Simulation summary

Task: estimate the DFT (r2SCAN) result for As on Zr's site in monoclinic ZrO2 (P21/c) (net spin 0 μB at charge +1 and 1 μB at charge 0) (remark: one charge is never the lowest (negative U); such energies were too low in their lab check).
Answer: vertical emission energy for radiative electron capture at charge state +1 0.27 eV and vertical photoionization energy for electron emission from charge state 0 3.90 eV

Task: estimate the HISS result for the $\mathrm{Fe_{Ga}}$–$\mathrm{H_{i}}$ pair in GaN (net spin moment: 5 μB for charge +1, 4 μB for charge 0, metastable defect configuration for charge 0) (remark: a lower electronic state was found; such values missed their lab check).
Answer: vertical emission energy for radiative electron capture at charge state +1 1.44 eV, vertical photoionization energy for electron emission from charge state 0 3.23 eV, vertical emission energy for recombination of a valence band hole with the defect in charge state 0 0.83 eV and vertical valence-band-to-defect transition energy, initial charge +1 2.62 eV

Q: What does DD-r2SCAN give for the $\mathrm{Sr_{Hf}}$–$\mathrm{V_{O}}$ pair in m-HfO$_2$ (O site surrounded by 3 Hf atoms averaging 2.08 Å away, m$_{tot}$(q = +2) = 0 μB, m$_{tot}$(q = +1) = 1 μB, q = +2 not in its ground-state configuration) (remark: may be a broken-symmetry spin state; one charge is never the lowest (negative U); such values missed their lab check)?
A: The vertical emission energy for radiative electron capture at charge state +2 is 4.28 eV.

Task: estimate the HISS result for the point defect $\mathrm{Al_{N}}$ in AlN (total magnetic moment 2 μB for q = +2 and 3 μB for q = +1) (remark: such values missed their lab check).
Answer: vertical emission energy for radiative electron capture at charge state +2 1.90 eV, vertical photoionization energy for electron emission from charge state +1 4.59 eV, vertical emission energy for recombination of a valence band hole with the defect in charge state +1 2.03 eV and vertical valence-band-to-defect transition energy, initial charge +2 4.72 eV

Q: What does DD-r2SCAN give for the point defect $\mathrm{Hg_{Ge}}$ in rutile GeO$_2$ (total magnetic moment 1 μB for q = +1 and 2 μB for q = 0) (remark: such values missed their lab check)?
A: The vertical emission energy for radiative electron capture at charge state +1 is 3.05 eV, the vertical photoionization energy for electron emission from charge state 0 is 4.96 eV and the vertical valence-band-to-defect transition energy, initial charge +1 is 1.95 eV.

Q: What does DD-r2SCAN give for the point defect $\mathrm{N_{i}}$ in zinc blende SiC (total magnetic moment 1 μB for q = +2 and 0 μB for q = +1) (remark: the spin is unsure; a lower electronic state was found; such values missed their lab check)?
A: The vertical emission energy for radiative electron capture at charge state +2 is 1.50 eV, the vertical photoionization energy for electron emission from charge state +1 is 2.53 eV, the vertical emission energy for recombination of a valence band hole with the defect in charge state +1 is 0.08 eV and the vertical valence-band-to-defect transition energy, initial charge +2 is 1.10 eV.

Task: estimate the HISS result for the $\mathrm{W_{Hf}}$–$\mathrm{H_{i}}$ pair in HfZrO$_4$ (Pc, no. 7) (net spin moment: 2 μB for charge +1, 1 μB for charge 0, metastable defect configuration for charge +1) (remark: a lower electronic state was found; the host also self-traps holes; such values missed their lab check).
Answer: vertical emission energy for recombination of a valence band hole with the defect in charge state 0 0.84 eV

Task: estimate the HISS result for the $\mathrm{N_{O}}$–$\mathrm{Sn_{Ga}}$ pair in InGaZnO$_4$ (P2/m, no. 10) (ordered-cation cell, O site, neighbours 2 Ga + 2 Zn, d$_{avg}$ = 2.03 Å, M = 1 μB (q = +1), M = 0 μB (q = 0), metastable at q = 0) (remark: such values missed their lab check).
Answer: vertical emission energy for radiative electron capture at charge state +1 0.75 eV, vertical photoionization energy for electron emission from charge state 0 3.26 eV, vertical emission energy for recombination of a valence band hole with the defect in charge state 0 0.79 eV and vertical valence-band-to-defect transition energy, initial charge +1 3.29 eV

Task: estimate the HISS result for the point defect $\mathrm{Te_{O}}$ in c-In$_2$O$_3$ (net spin moment: 1 μB for charge +3, 0 μB for charge +2, metastable defect configuration for charge +3) (remark: it has rearranged away from the named sites; one charge is never the lowest (negative U); such values missed their lab check).
Answer: vertical emission energy for radiative electron capture at charge state +3 1.21 eV and vertical photoionization energy for electron emission from charge state +2 3.46 eV

Q: What does HISS give for the point defect $\mathrm{Si_{La}}$ in A-type La$_2$O$_3$ (net spin moment: 1 μB for charge 0, 0 μB for charge -1, metastable defect configuration for charge 0) (remark: one charge is never the lowest (negative U); the host also self-traps holes; such values missed their lab check)?
A: The vertical emission energy for recombination of a valence band hole with the defect in charge state -1 is 2.79 eV and the vertical valence-band-to-defect transition energy, initial charge 0 is 5.69 eV.

Q: What does hybrid DFT (HSE06) give for the $\mathrm{Mg_{Si}}$–$\mathrm{Li_{i}}$ pair in alpha-quartz SiO$_2$ (P3$_2$21, no. 154) (total magnetic moment 1 μB for q = 0 and 0 μB for q = -1) (remark: such energies were too low in their lab check)?
A: The vertical emission energy for radiative electron capture at charge state 0 is 4.33 eV, the vertical photoionization energy for electron emission from charge state -1 is 6.80 eV, the vertical emission energy for recombination of a valence band hole with the defect in charge state -1 is 1.02 eV and the vertical valence-band-to-defect transition energy, initial charge 0 is 3.49 eV.

Q: What does DD-r2SCAN give for the point defect $\mathrm{Cd_{Si}}$ in Si (total magnetic moment 2 μB for q = 0 and 1 μB for q = -1) (remark: the spin is unsure; such values missed their lab check)?
A: The vertical emission energy for radiative electron capture at charge state 0 is 0.55 eV, the vertical photoionization energy for electron emission from charge state -1 is 0.77 eV, the vertical emission energy for recombination of a valence band hole with the defect in charge state -1 is 0.37 eV and the vertical valence-band-to-defect transition energy, initial charge 0 is 0.60 eV.

Q: What does hybrid DFT (HSE06) give for the point defect $\mathrm{N_{i}}$ in cubic diamond (C) (total magnetic moment 0 μB for q = +1 and 1 μB for q = 0) (remark: such energies were too low in their lab check)?
A: The vertical emission energy for radiative electron capture at charge state +1 is 4.39 eV, the vertical photoionization energy for electron emission from charge state 0 is 4.68 eV, the vertical emission energy for recombination of a valence band hole with the defect in charge state 0 is 0.62 eV and the vertical valence-band-to-defect transition energy, initial charge +1 is 0.91 eV.

Q: What does hybrid DFT (HSE06) give for a vanadium-for-Y substitution in C-type Y$_2$O$_3$ (on Y bonded to 6 O at 2.28 Å on average, magnetization 1 μB per cell at charge +3 and 0 μB per cell at charge +2) (remark: such energies were too low in their lab check)?
A: The vertical emission energy for radiative electron capture at charge state +3 is 4.02 eV.

Task: estimate the hybrid DFT (HSE06) result for N on O's site next to a vacancy of O in β-Ga2O3 (C2/m) (on the O site with 3 Ga neighbours at a mean 1.91 Å and the O site with 4 Ga neighbours at a mean 2.01 Å, net spin 0 μB at charge +1 and 1 μB at charge 0, in a metastable form at charge +1) (remark: one charge is never the lowest (negative U); the host also self-traps holes; such energies were too low in their lab check).
Answer: vertical emission energy for recombination of a valence band hole with the defect in charge state 0 1.65 eV

Task: estimate the HISS result for the point defect $\mathrm{Ni_{i}}$ in corundum (Al$_2$O$_3$) (total magnetic moment 1 μB for q = +3 and 2 μB for q = +2) (remark: such values missed their lab check).
Answer: vertical emission energy for radiative electron capture at charge state +3 6.89 eV and vertical valence-band-to-defect transition energy, initial charge +3 2.56 eV

Q: What does hybrid DFT (HSE06) give for the $\mathrm{Al_{Si}}$–$\mathrm{V_{N}}$ pair in beta-Si$_3$N$_4$ (on N bonded to 3 Si at 1.74 Å on average, magnetization 1 μB per cell at charge -1 and 0 μB per cell at charge -2) (remark: the pair isn't bound at some charges; such energies were too low in their lab check)?
A: The vertical emission energy for radiative electron capture at charge state -1 is 0.98 eV, the vertical photoionization energy for electron emission from charge state -2 is 2.76 eV, the vertical emission energy for recombination of a valence band hole with the defect in charge state -2 is 3.01 eV and the vertical valence-band-to-defect transition energy, initial charge -1 is 4.79 eV.

Q: What does hybrid DFT (HSE06) give for the $\mathrm{Sn_{Ga}}$–$\mathrm{V_{As}}$ pair in GaAs (net spin moment: 1 μB for charge +1, 0 μB for charge 0, metastable defect configuration for charge +1) (remark: one charge is never the lowest (negative U); such energies were too low in their lab check)?
A: The vertical emission energy for radiative electron capture at charge state +1 is 0.39 eV, the vertical photoionization energy for electron emission from charge state 0 is 1.30 eV and the vertical valence-band-to-defect transition energy, initial charge +1 is 0.96 eV.

Task: estimate the hybrid DFT (HSE06) result for the point defect $\mathrm{Rh_{Ti}}$ in rutile (TiO$_2$) (total magnetic moment 3 μB for q = +2 and 2 μB for q = +1) (remark: depends on the cell's size; such energies were too low in their lab check).
Answer: vertical emission energy for radiative electron capture at charge state +2 2.17 eV